When ThB6 (Pm-3m) is measured, the formation enthalpy is -66 kcal/mol (cubic, D2_1 type, 298 K).
Task: estimate the r2SCAN result for ThB$_{6}$ in Pm-3m.
Answer: formation energy -0.5 eV per atom

Task: estimate the PBEsol result for CsBaAuHg$_{3}$ in P3m1.
Answer: formation energy -0.4 eV per atom

Q: What does r2SCAN give for Na$_{2}$NiRhGe$_{2}$ in P-4m2?
A: The formation energy is -0.4 eV per atom.

Task: estimate the r²SCAN+D4 result for Bi2Cd2S3I4 in P-3m1.
Answer: formation energy -0.6 eV per atom

Q: What does r2SCAN give for Pd$_{2}$CuH$_{2}$ in I4/mmm?
A: The formation energy is -0.1 eV per atom.

Task: estimate the r2SCAN result for LiY$_{2}$AgS$_{4}$ in C2/m.
Answer: formation energy -1.8 eV per atom

Task: estimate the r²SCAN+rVV10 result for V3Rh in R-3m.
Answer: formation energy -0.1 eV per atom

Q: What does r2SCAN give for LiSi$_{2}$P$_{3}$ in Imm2?
A: The formation energy is -0.4 eV per atom.

Task: estimate the r²SCAN+rVV10 result for PtP$_{2}$H$_{2}$ in P2$_{1}$/c.
Answer: formation energy -0.4 eV per atom

Task: estimate the r2SCAN result for CaSc2NiC4 in Immm.
Answer: formation energy -0.3 eV per atom

Q: What does r²SCAN+rVV10 give for Cs3Sc3Zr2S10 in Cm?
A: The formation energy is -2.0 eV per atom.

Task: estimate the r2SCAN result for NaCdF$_{3}$ in R-3.
Answer: formation energy -2.7 eV per atom

Task: estimate the r²SCAN+rVV10 result for K2GeBr2Cl2 in Pbam.
Answer: formation energy -1.5 eV per atom

Q: What does r²SCAN+rVV10 give for Ba$_{5}$CdC$_{12}$O$_{12}$N$_{12}$ in R-3?
A: The formation energy is -1.3 eV per atom.

Q: What does r2SCAN give for LiV$_{3}$N$_{4}$ in Cmmm (NSP calculation)?
A: The formation energy is -1.2 eV per atom.

Task: estimate the PBE result for Pt$_{2}$HgPb$_{3}$ in P-6m2.
Answer: formation energy -0.1 eV per atom